First-principles data

Compound & Space group & Functional & Remark & Formation energy [eV per atom] \\
\hline
Al$_{2}$Cu$_{4}$ZnZr & P4/mmm, no. 123 & DFT-PBEsol & - & -0.2 \\
Al$_{2}$Ga$_{5}$InSb$_{8}$ & R3m, no. 160 & DFT (r2SCAN) & - & -0.2 \\
Hf4PtRh & P4/mmm & DFT-PBEsol & - & -0.7 \\
Cd$_{4}$HgSeTe$_{4}$ & R3m, no. 160 & PBEsol+D3(BJ) & doubtful: it includes the strain energy of another functional's geometry & -0.2 \\